Computed values

LaScGa2O6 in No. 121 by PBEsol → m_h* (harmonic average over directions) 1.022 m₀